DFT results

formula  symmetry  method  enthalpy of formation [eV/atom]
RhSbO4  P21/c  DFT-r2SCAN  -1.30